DFT results

ordered Mg0.5Cd0.5SnAs2 (I-4, No. 82), (110) surface, terminated by MgSnAs2 over CdSnAs2, from the bulk band edges
functional: r2SCAN+rVV10
ionization potential: 5.16 eV